Crystal; System; Method; Remark; Result
Bi_4 cluster on uncovered β-Si3N4(0001); lowest-energy isomer identified, without surface reaction; rev-vdW-DF2; "the same calculation in r2SCAN+rVV10 missed its lab check; the surface is metastable, as it has a lower form"; "binding energy per atom against isolated adatoms (positive if bound) 0.75 eV; energy to detach one atom as an isolated adatom 0.88 eV; binding energy per atom against free atoms (positive if bound) 3.80 eV; energy to split into adsorbed clusters of 2 and 2 atoms 0.72 eV"
5-atom Au cluster on TiN(111) terminated by a complete F layer at the positions of the next N layer; lowest-energy isomer identified, without surface reaction; r2SCAN+rVV10; "this method missed its lab check; the intact adatom is only metastable; a larger cell may hold a lower, longer shape; an idealized termination"; binding energy per atom against isolated adatoms (positive if bound) 1.57 eV
Mn5 cluster adsorbed on clean GaAs(110); lowest-energy isomer identified, without surface reaction; rev-vdW-DF2; "the same calculation in r2SCAN+rVV10 missed its lab check; a larger cell may hold a lower, longer shape; the flat form isn't level"; "binding energy per atom against isolated adatoms (positive if bound) 0.29 eV; binding energy per atom against free atoms (positive if bound) 2.44 eV"
a 5-atom Mn cluster on bare RuO2(110); lowest form found, unreacted with the surface; DFT-PBEsol; "the same calculation in r2SCAN+rVV10 missed its lab check; rests on an intact structure that is metastable against reacting with the surface; the slab's magnetism may be an artefact"; "binding energy per atom against isolated adatoms (positive if bound) 0.17 eV; energy to detach one atom as an isolated adatom 0.25 eV; binding energy per atom against free atoms (positive if bound) 4.14 eV; energy to split into adsorbed clusters of 3 and 2 atoms 0.26 eV"
adsorbed Pd cluster of size n = 4 on Ir(111); lowest-energy isomer identified, without surface reaction; r2SCAN+rVV10; this method missed its lab check; "binding energy per atom against isolated adatoms (positive if bound) 0.23 eV; energy to detach one atom as an isolated adatom 0.36 eV; binding energy per atom against free atoms (positive if bound) 4.24 eV; energy to split into adsorbed clusters of 2 and 2 atoms 0.54 eV"
3-atom Cu cluster adsorbed on Si(111) whose top Si atoms each carry one CH3; lowest-energy isomer identified, without surface reaction; rev-vdW-DF2; "the same calculation in r2SCAN+rVV10 missed its lab check; an atom lies within the surface; may include a change of the surface itself; the lowest form lies wholly beneath the top layer; a much lower form may have been missed; rests on an intact structure that is metastable against reacting with the surface; the flat form may be barely stable, or a saddle; the flat form isn't level"; "binding energy per atom against isolated adatoms (positive if bound) 0.11 eV; energy to detach one atom as an isolated adatom 0.26 eV"
supported Ru_2 cluster on surface-fluorinated α-Al2O3(0001) carrying 15.3 bridge-bonded F atoms/nm²; lowest-energy isomer identified, without surface reaction; r2SCAN+rVV10; this method missed its lab check; "binding energy per atom against isolated adatoms (positive if bound) 1.40 eV; energy to detach one atom as an isolated adatom 2.80 eV; energy per atom relative to the bulk metal 5.10 eV; binding energy per atom against free atoms (positive if bound) 1.57 eV"